W2C (P-31m, No. 162), interstitial F diffusion, at the highest saddle for diffusion within the (001) plane, F next to 6 W and 3 C by r²SCAN => shortest F-W distance 2.15 Å, shortest F-C distance 2.42 Å, distance of F from the nearest ideal W site 1.89 Å, length of F's hop 3.08 Å